Within B3LYP-D4/C-PCM, the second transition state (TS2) on the pathway in which HF2⁻ attacks Y(OH)2(H2O)-OY(OH)2(H2O) (a cluster representing Y2O3) in water and breaks its Y–O bond (3 further explicit waters, etchant at 1 mol/L, a path on which the metal first binds the new group; at this point: Y-F forms) is found to have a magnitude of the imaginary frequency of 96 cm-1.
Within r²SCAN, Cd impurity in tetragonal NbAl3 in I4/mmm (Δμi ≤ 0 and vacancy E_f ≥ 0 as the only bounds on the rich limits, no limits from other compounds) (remark: this method missed its lab check) is found to have an equilibrium activation energy of diffusion by Al vacancies, from its most stable site (Nb-rich) of 2.88 eV and an equilibrium activation energy of diffusion by Al vacancies, from its most stable site (Al-rich) of 3.52 eV.
The reaction Zr-O + H2 → Zr-H + H-O of one molecule with one Zr-O bond in Zr2Al2O7 in the amorphous state (one representative scissile bond (2.21 Å), attacked Zr centre bound to 7 O, leaving-group O bound to 2 Al and 1 Zr at 97° and 139° to the scissile bond) was studied in r²SCAN+rVV10 (remark: a learned potential made the glass; the attacked bond doesn't fully break), where its computed gap of the cell at Γ (in the product) equals 3.90 eV.
*Ru(CH2CHCH2)2 → *Ru(CH2CHCH2)(CH2CHCH) + *H over Ru(0001) was studied in optB88-vdW//rev-vdW-DF2 (remark: the same calculation in rev-vdW-DF2 missed its lab check), where its activation barrier from the adsorbed reactant equals 0.30 eV.
Within r²SCAN+rVV10, the etch step (*N)2(*NH)Si(SH) + HF(g) + H2O(g) → (*N)2SiF(SH) + *NH2 + H2O(g) (HF breaking the Si-N back bond (to *NH), with H2O as the proton's relay) on (0001) surface of β-Si3N4 terminated by NH2 (6.0 nm⁻²) and NH (6.0 nm⁻²) (lateral cell size: 1.50 nm²) (remark: not checked against measurements; other bonds change too) is found to have a reaction energy (from the separated reactants to the separated products, at the best site found) of 1.20 eV.
Within DD-PBE0 on HSE06 geometries, Cl on O's site next to Y on Zr's site in monoclinic ZrO2 in P21/c (charge +1, spin 1/2, on the O site with 3 Zr at a mean 2.09 Å, about C1 symmetry, nucleus: Cl with 2 O at 2.37 to 2.70 Å, 3 Zr at 2.47 to 3.03 Å and 1 Y at 2.74 Å, part of the defect, 2.37 Å from the atom with the most spin) (remark: this charge is never the stable one; the sign means little, as η is near 1) is found to have a quadrupole coupling eQVzz/h of ³⁵Cl of -19.7 MHz.
An In atom (bonded to 5 O; 3.61 Å from the defect) at interstitial H (charge -1; as H on metal; nearest metals In at 1.9 Å, In at 2.0 Å, In at 2.8 Å, In at 3.3 Å and In at 3.6 Å) in amorphous In2O3 was studied in r²SCAN (remark: not checked against measurements; a learned potential made the glass; usually not the lowest form at this charge; without the cell's charged background, about 0.2 eV higher per unit of positive charge; with the core hole its sign may differ), where its initial-state In 1s binding-energy shift (relative to its element's mean in the defect-free film) equals -0.24 eV and its initial-state In 1s binding-energy shift (relative to the same atom without the defect) equals -0.11 eV.
The yttrium-hydrogen pair (Y_Hf–H_i) in HfZrO4 in Pc (atomically ordered alloy, global-minimum geometry for each charge state q) was studied in r²SCAN (remark: not checked against measurements), where its transition level above valence band (0/-2) equals 3.19 eV, its pressure coefficient of the transition level's height above the valence band (0/-2) equals 5 meV/GPa and its pressure coefficient of the transition level's depth below the conduction band (0/-2) equals 8 meV/GPa.
Within GGA-PBEsol, HfO2 (polar orthorhombic Pca2₁) doped with Nd on 6.25% of the cation sublattice and charge-balanced by vacancies on 1.56% of O sites ((001) epitaxial film, 0% biaxial strain, alloy modeled by one Hf30Nd2O63 SQS, polarization reversal of 32 formula units along the lowest path found without constraints) (remark: not checked against measurements) is found to have a switching barrier of 30.1 meV per formula unit.
Within B3LYP-D4/C-PCM, the third transition state in the aqueous cleavage of the Ge-O bond of Ge(OH)3-OSiH3 (a cluster model of SiGe's oxide) by H3PO4 (6 further explicit waters, etchant at 1 mol/L, associative path; at this point: Ge-O breaks) is found to have a Ge-O distance (bond to the leaving group) of 2.535 Å and a magnitude of the imaginary frequency of 76 cm-1.
Within transition-state theory on rev-vdW-DF2 with r²SCAN+rVV10's prefactor, a single adatom of In on a one-layer-thick MoSe2 sheet (remark: the same calculation in r2SCAN+rVV10 missed its lab check on barriers; the program warned about an electronic state; only a scale, as the barrier is under 3 kT) is found to have a rate per path of hopping in the easiest direction (100 °C) of 1.4e+11 s⁻¹, a rate per path of hopping in the easiest direction (250 °C) of 3e+11 s⁻¹ and a rate per path of hopping in the easiest direction (400 °C) of 4.5e+11 s⁻¹.
An O atom (bonded to 3 In; 2.92 Å from the defect) at interstitial H (charge -1; as H on metal; nearest metals Ga at 1.6 Å, In at 2.3 Å, In at 2.9 Å, In at 3.5 Å and In at 3.6 Å) in amorphous In-Ga-O with In:Ga = 2:1 was studied in r²SCAN (remark: such values missed their lab check; a learned potential made the glass; usually not the lowest form at this charge; includes a lasting rearrangement of the glass), where its quadrupole coupling C_Q of ¹⁷O equals 4.24 MHz and its field-gradient asymmetry η equals 0.32.
Within HSE06 on r²SCAN geometries, an O atom (bonded to 1 Ga and 3 Zn at 1.93 to 2.00 Å) in amorphous Ga-Zn-O with Ga:Zn = 1:1 (melt-quench model no. 5, without defects) (remark: such values missed their lab check; a learned potential made the glass) is found to have a quadrupole coupling C_Q of ¹⁷O of 3.39 MHz.
NH3 on Ir(111) at an initial Cp coverage of 1.9 nm⁻² (periodic surface cell of 1.61 square nanometres) was studied in rev-vdW-DF2 (remark: this method missed its lab check on clean surfaces; the layer has a lower arrangement that the search missed), where its adsorption energy (negative if bound) equals -0.97 eV.
Within LDA, Pca2₁ HfO2 with an uncompensated oxygen-vacancy concentration of 3.12% of the O sublattice ((001) film, in-plane strain +2% (biaxial), Hf32O62 cell, uniform P → −P path via the tetragonal structure) (remark: not checked against measurements; the tetragonal structure is no minimum here, so the path may pass by others) is found to have an energy of the reversed state relative to the start, with the dopants left in place of 0.1 meV per formula unit and a spontaneous polarization (half the charge switched along c) of 53.1 μC/cm².
The etch step (*GeH)(*Si)2Si(OH) + HF(g) + H2O(g) → (*GeH)(*Si)SiF(OH) + *SiH + H2O(g) (HF breaking the Si-Si back bond, with H2O as the proton's relay) on Si0.5Ge0.5(100), with OH on each dimer's Si and H on its Ge, on alternate sides of the row (at the Si that starts bonded to O at 1.66, Si at 2.35, Si at 2.36 and Ge at 2.47 Å, whose 2.35 Å bond breaks, 1.22 nm² cell) was studied in RPBE//r²SCAN+rVV10 (remark: r2SCAN+rVV10 missed its lab check on barriers; one random arrangement of the alloy; other bonds change too), where its activation barrier (from the adsorbed state) equals 1.78 eV, its transition-state energy (relative to the separated reactants) equals 1.16 eV, its reverse barrier (from the adsorbed products) equals 1.32 eV and its overall barrier (largest rise from any state to a later one, desorption included) equals 1.78 eV.
Rh on Ni's site in Ni2Si in Pnma (the lowest of the inequivalent sites) was studied in RPBE on r²SCAN geometries (remark: not checked against measurements), where its solution energy (against bulk Rh and bulk Ni) equals -0.39 eV.
Within LDA + Kubo-Greenwood on PBEsol geometries, Zn randomly substituted for Si in orthorhombic TiSi2 in Fddd (Si-site fraction 18%, overall site fraction 11.9/100, no phonons, direction-averaged) is found to have a residual resistivity of 63.9 μΩ cm and a residual resistivity per defect concentration of 5.4 μΩ cm per % of sites.
the intermediate in the aqueous cleavage of the Si-C bond of Si(OH)3-C6H5 (a cluster model of a low-k film, as made or after a plasma) by acid hydrolysis with H3O⁺ (3 further explicit waters, etchant at 1 mol/L, direct path with no adduct; at this point: with the bond whole) was studied in ωB97M-V/SMD//B3LYP-D4, where its Si-C Wiberg bond order (bond to the leaving group) equals 0.31, its intrinsic atomic orbital charge on the central Si equals 1.92 e and its intrinsic atomic orbital charge on the leaving C equals -0.39 e.
Within PBEsol on HSE06 geometries, the magnesium-tungsten pair (Mg_Zn–W_In) in monoclinic InGaZnO4 in P2/m (Ga and Zn ordered in rows, charge +2, spin 1/2, on the In site with 6 O at a mean 2.19 Å, about C1 symmetry, nucleus: W with 6 O at 1.92 to 2.04 Å, part of the defect and with the most spin) (remark: transition-metal guests' couplings missed their lab check; sensitive to the k-mesh; the orbital term is left out, and may be large; the isotropic part lacks core polarization) is found to have an axial ¹⁸³W hyperfine coupling b (A∥ = a + 2b) of -28.8 MHz.
Sr/Ge co-doped zinc-blende AlN (12.5% Sr and 12.5% Ge, as fractions of cation sites) (unstressed, disorder represented by a single Al36Sr6Ge6N48 quasirandom cell) was studied in r²SCAN+rVV10, where its volume per cation site equals 22.97 Å³.
cerium-doped GeO2 in the rutile (P42/mnm) structure (Ce on 6.25% of Ge sites, 2.2×10²¹ Ce atoms per cm³) (neutral dopants repeated periodically, r2SCAN lattice constants of the undoped host, site symmetry mmm (D2h), SOC neglected) was studied in r²SCAN (remark: not checked against measurements; another form is close in energy, and other methods may prefer it), where its number of free carriers per dopant in the host's bands equals 0.00.
Tc on Al's site in alpha-Al2O3 in R-3c (charge +2, spin 1, about C1 symmetry) was studied in r²SCAN on HSE06 geometries, where its net spin on all the Al atoms equals 0.04 electrons, its net spin on all the O atoms equals 0.43 electrons and its net spin on all the Tc atoms equals 1.52 electrons.
Within r²SCAN, the boron-vacancy pair (B_Ga–V_Ga) in GaAs (charge -1, Cs symmetry, local vibrational mode: the highest of 3, mainly a stretch of As-B) is found to have an isotope shift of the harmonic wavenumber (¹⁰B in place of ¹¹B at the defect's B) of 22.7 cm-1.